According to GGA-PBEsol, monoclinic Rh2CuAl8 in C2/m has a density of states within about 0.4 eV of the Fermi level of 0.297 states/eV per atom, a shear modulus (Hill average) of 53.29 GPa, a Young's modulus (Hill average) of 140.3 GPa, a Poisson's ratio (Hill average) of 0.317, a longitudinal speed of sound in a polycrystal of 6.358 km/s and a transverse speed of sound in a polycrystal of 3.295 km/s.
According to rev-vdW-DF2, tetragonal Y4AsTe3(100) in I4/mmm (d_slab = 15.0 Å) (remark: doubtful: it includes the strain energy of another functional's geometry) has a surface energy of 0.58 J/m2.
According to HSE, the point defect Bi_Cu^0 in cubic CuSnBi in F-43m (24-atom supercell, elemental reference states) (remark: doubtful: it includes the strain energy of another functional's geometry) has a formation energy of 1.72 eV.
At the LDA (VWN) level, hcp cobalt(0001) in P63/mmc (d_slab = 17.9 Å) (remark: doubtful: it includes the strain energy of another functional's geometry) shows a surface energy of 2.78 J/m2. As measured, Co (β (HCP), P63/mmc) has a mean surface energy of 2.1 J/m².